First-principles data

With DFT-r2SCAN, we obtain for In2WO6 [P42/mnm] an energy of formation of -2.03 eV per atom.
With DFT-r2SCAN, we obtain for TlMgI3 [Pm-3m] an energy of formation of -0.93 eV per atom.
Calculations on Tc2CoB2 [Immm] with DFT-r2SCAN yield an energy of formation of -0.33 eV per atom.
With DFT-r2SCAN, we obtain for Lu2Os3Al [P63/mmc] (without spin polarization) an energy of formation of -0.48 eV per atom.
Calculations on CsKAg3Te4 [I4/mmm] (no spin) with r²SCAN+rVV10 yield an energy of formation of -0.52 eV per atom.
Calculations on Gd9C2O6Cl2 [R-3m] with DFT-PBE yield an energy of formation of -2.19 eV per atom.
With r²SCAN+U, we obtain for CaNi(SeO3)2 [P21/c] an energy of formation of -1.57 eV per atom.
Calculations on TiVH4 [P4/mmm] with DFT-r2SCAN yield an energy of formation of -0.41 eV per atom.
Calculations on Be2NF [I-42d] with DFT-r2SCAN yield an energy of formation of -1.90 eV per atom.
Calculations on oxygen (O) [Cmcm] (without spin polarization) with r²SCAN+D4 yield an energy of formation of 0.96 eV per atom.
Calculations on Cs2CrTiCl6 [C2/m] with DFT-r2SCAN yield an energy of formation of -1.95 eV per atom.
With DFT-r2SCAN, we obtain for Mn2Rh4GaGe [P4/nmm] an energy of formation of -0.66 eV per atom.
Calculations on Tl2Hf3Se4Br6 [P-3] with r²SCAN+rVV10 yield an energy of formation of -1.42 eV per atom.
Calculations on zircon-type yttrium arsenate with DFT-PBE yield an energy of formation of -2.38 eV per atom.
Calculations on SrZn2Ga2 [I4/mmm] with DFT-r2SCAN yield an energy of formation of -0.42 eV per atom.
With DFT-r2SCAN, we obtain for LaB2N3 [P-62m] an energy of formation of -1.49 eV per atom.